According to PBEsol, rock-salt HfN (+2% (001) biaxial strain) has a mass density of 13.57 g/cm^3, a mean distance to the closest neighbouring atom of 2.235 Å, a shortest center-to-vertex distance in the N coordination polyhedron of 2.235 Å, a maximum first-shell bond length around nitrogen of 2.296 Å and a relative change in the (001) interplanar spacing of -0.725 %. Experiment gives unstrained HfN (Fm-3m) a density of 14 g/cm³.
According to PBEsol, moissanite-6H (SiC) (uniaxial [0001] strain of -1.5%) has a hole conductivity effective mass (directional harmonic mean) of 0.516 m_e, a strain energy of 4.074 meV per atom and a uniaxial stress (tension positive) of -8.220 GPa. Measurements on SiC (6H, P63mc) find a hole mass of 1 m_e (p-type, Hall measurements).
According to r2SCAN, fcc Ca (-1.5% (001) biaxial strain) has a ρ0λ within the basal plane of 12.65 10⁻¹⁶ Ω m², a ρ0λ along c of 13.12 10⁻¹⁶ Ω m², a strain energy of 1.100 meV per atom and a mean in-plane stress σ∥ (positive = tensile) of -0.297 GPa.
According to optB88-vdW, YPt2Sn in Fm-3m has a volume of 20 Å^3/atom.